Compound  Symmetry  Method  Volume per atom [A^3/atom]
La4AsPBr4  C2/m  rVV10  32
Na2LiN9  C2/m  DFT (r2SCAN)  13
La4Cu2LiZnSi4  Imm2  hybrid DFT (HSE06)  22
LuZr3N4  Pm-3m  DFT (r2SCAN)  12